Mn on Al's site in InAl3P4 (P-43m) (an ordered alloy) was studied in HSE06 (remark: this method missed its lab check on levels), where its ZPL (e⁻ capture at q = 0) equals 1.87 eV, its lattice relaxation energy for electron capture by the 0 charge state equals 0.23 eV, its mean phonon energy of the q → q − 1 electron-capture transition with q = 0 equals 36 meV, its lower bound on the Huang–Rhys factor S for electron capture in charge state 0 equals 6.2, its classical ΔE_b for nonradiative electron capture at charge 0 equals 2.97 eV and its PL band maximum ħω_max for radiative capture of a CBM electron in charge state 0 equals 1.64 eV. Within r2SCAN with HSE06 band edges, Nb on Al's site in InAl3As4 (P-43m) (an ordered alloy) is found to have a ZPL (e⁻ capture at q = +1) of 1.34 eV, a lattice relaxation energy for electron capture by the +1 charge state of 0.11 eV and a spectral width of the emission at T = 300 K (e⁻ capture, initial q = +1) of 0.18 eV. The Nb_Ge defect in Ge₄SeS₃ (No. 2) (ordered alloy, Wyckoff position 2i, coordinated by 3 S at an average distance of 2.44 Å) was studied in r2SCAN+rVV10 with HSE06 band edges, where its ZPL (e⁻ capture at q = +1) equals 1.15 eV. Within DD-RSH-CAM, Ce on Al's site in MgAl2O4 spinel (Fd-3m) (remark: not checked against measurements) is found to have a zero-phonon line for hole capture in charge state 0 of 5.20 eV, a structural relaxation energy after a defect of charge 0 captures a hole of 1.41 eV, an average vibrational quantum for hole capture by a center of charge 0 of 81 meV, a lower limit on the Huang–Rhys factor for hole capture by a center of charge 0 of 17.4, a classical barrier ΔE_b for non-radiative hole capture in the 0 charge state of 2.56 eV and an emission peak energy for radiative hole capture in charge state 0 of 3.79 eV. Within r2SCAN with HSE06 band edges + a polaron self-interaction correction, the Er_Si defect in zircon (ZrSiO₄) (remark: this method missed its lab check on levels) is found to have a ZPL (e⁻ capture at q = 0) of 4.54 eV, a lattice relaxation energy for electron capture by the 0 charge state of 1.50 eV, a mean phonon energy of the q → q − 1 electron-capture transition with q = 0 of 81 meV, a classical ΔE_b for nonradiative electron capture at charge 0 of 1.54 eV and a spectral width of the emission at T = 300 K (e⁻ capture, initial q = 0) of 0.86 eV. Within HSE06, the Pᵢ defect in Zn₄SeS₃ (No. 215) (ordered alloy) (remark: a lower state may be missing; this method missed its lab check on levels) is found to have a ZPL (e⁻ capture at q = +1) of 1.86 eV and a lattice relaxation energy for electron capture by the +1 charge state of 2.01 eV. Ag on La's site in cubic La2O3 (Ia-3) (on the 24d site with 6 O neighbours at a mean 2.45 Å) was studied in DD-RSH-CAM (remark: a charge may not be stable), where its ZPL (e⁻ capture at q = -1) equals 3.86 eV, its lattice relaxation energy for electron capture by the -1 charge state equals 1.62 eV, its mean phonon energy of the q → q − 1 electron-capture transition with q = -1 equals 52 meV, its lower bound on the Huang–Rhys factor S for electron capture in charge state -1 equals 31.4, its classical ΔE_b for nonradiative electron capture at charge -1 equals 0.77 eV and its PL band maximum ħω_max for radiative capture of a CBM electron in charge state -1 equals 2.24 eV. The Sn_Sb defect in Al₂SbAs (No. 115) (ordered alloy) was studied in DD-RSH-CAM (remark: this method missed its lab check on levels), where its ZPL (e⁻ capture at q = 0) equals 0.83 eV, its lattice relaxation energy for electron capture by the 0 charge state equals 0.26 eV, its mean phonon energy of the q → q − 1 electron-capture transition with q = 0 equals 35 meV, its lower bound on the Huang–Rhys factor S for electron capture in charge state 0 equals 7.4, its classical ΔE_b for nonradiative electron capture at charge 0 equals 0.32 eV and its PL band maximum ħω_max for radiative capture of a CBM electron in charge state 0 equals 0.57 eV. Within r2SCAN with HSE06 band edges, the Ruᵢ defect in ZnMgO₂ (No. 26) (ordered alloy) (remark: a lower state may be missing; an unsure finite-size correction) is found to have a ZPL (e⁻ capture at q = +3) of 2.70 eV, a lattice relaxation energy for electron capture by the +3 charge state of 0.96 eV and a spectral width of the emission at T = 300 K (e⁻ capture, initial q = +3) of 0.59 eV. Ni on Zn's site in zinc-blende ZnS (F-43m) was studied in DD-RSH-CAM (remark: this method missed its lab check on levels), where its zero-phonon line for hole capture in charge state -1 equals 3.89 eV, its structural relaxation energy after a defect of charge -1 captures a hole equals 0.27 eV, its average vibrational quantum for hole capture by a center of charge -1 equals 30 meV, its lower limit on the Huang–Rhys factor for hole capture by a center of charge -1 equals 9.1, its classical barrier ΔE_b for non-radiative hole capture in the -1 charge state equals 12.00 eV and its emission peak energy for radiative hole capture in charge state -1 equals 3.62 eV. Interstitial Mo in MgZn3Se4 (P-43m) (an ordered alloy) was studied in r2SCAN with HSE06 band edges (remark: a lower state may be missing), where its zero-phonon line for hole capture in charge state +1 equals 1.47 eV, its structural relaxation energy after a defect of charge +1 captures a hole equals 0.33 eV, its average vibrational quantum for hole capture by a center of charge +1 equals 23 meV, its lower limit on the Huang–Rhys factor for hole capture by a center of charge +1 equals 14.0, its classical barrier ΔE_b for non-radiative hole capture in the +1 charge state equals 1.00 eV and its FWHM at 300 K of the luminescence from hole capture by a centre of charge +1 equals 0.32 eV. The Oᵢ defect in ZnMgSe₂ (No. 115) (ordered alloy) was studied in HSE06 (remark: a lower state may be missing; this method missed its lab check on levels), where its ZPL (e⁻ capture at q = +1) equals 2.74 eV, its lattice relaxation energy for electron capture by the +1 charge state equals 0.59 eV, its mean phonon energy of the q → q − 1 electron-capture transition with q = +1 equals 45 meV, its lower bound on the Huang–Rhys factor S for electron capture in charge state +1 equals 13.2, its classical ΔE_b for nonradiative electron capture at charge +1 equals 1.97 eV and its PL band maximum ħω_max for radiative capture of a CBM electron in charge state +1 equals 2.15 eV. The W_Hf defect in HfSiO₄ (No. 141) was studied in r2SCAN with HSE06 band edges, where its zero-phonon line for hole capture in charge state 0 equals 3.97 eV, its structural relaxation energy after a defect of charge 0 captures a hole equals 1.42 eV, its average vibrational quantum for hole capture by a center of charge 0 equals 68 meV, its lower limit on the Huang–Rhys factor for hole capture by a center of charge 0 equals 21.0, its classical barrier ΔE_b for non-radiative hole capture in the 0 charge state equals 1.15 eV and its FWHM at 300 K of the luminescence from hole capture by a centre of charge 0 equals 0.78 eV. The Na_Al defect in AlInP₂ (No. 115) was studied in r2SCAN with HSE06 band edges + a polaron self-interaction correction, where its ZPL (e⁻ capture at q = -1) equals 1.41 eV, its lattice relaxation energy for electron capture by the -1 charge state equals 0.34 eV, its mean phonon energy of the q → q − 1 electron-capture transition with q = -1 equals 29 meV, its lower bound on the Huang–Rhys factor S for electron capture in charge state -1 equals 11.6, its classical ΔE_b for nonradiative electron capture at charge -1 equals 0.86 eV and its spectral width of the emission at T = 300 K (e⁻ capture, initial q = -1) equals 0.33 eV. Pd on B's site in zinc-blende BP (F-43m) was studied in HSE06, where its ZPL (e⁻ capture at q = +1) equals 1.23 eV, its lattice relaxation energy for electron capture by the +1 charge state equals 0.14 eV, its mean phonon energy of the q → q − 1 electron-capture transition with q = +1 equals 55 meV, its lower bound on the Huang–Rhys factor S for electron capture in charge state +1 equals 2.5, its classical ΔE_b for nonradiative electron capture at charge +1 equals 2.18 eV and its PL band maximum ħω_max for radiative capture of a CBM electron in charge state +1 equals 1.10 eV. The Ba_Hf defect in ZrHfO₄ (No. 4) (ordered alloy) was studied in r2SCAN with HSE06 band edges + a polaron self-interaction correction (remark: a charge may not be stable), where its ZPL (e⁻ capture at q = -1) equals 4.14 eV, its lattice relaxation energy for electron capture by the -1 charge state equals 1.27 eV, its mean phonon energy of the q → q − 1 electron-capture transition with q = -1 equals 68 meV, its lower bound on the Huang–Rhys factor S for electron capture in charge state -1 equals 18.6, its classical ΔE_b for nonradiative electron capture at charge -1 equals 1.64 eV and its spectral width of the emission at T = 300 K (e⁻ capture, initial q = -1) equals 0.74 eV.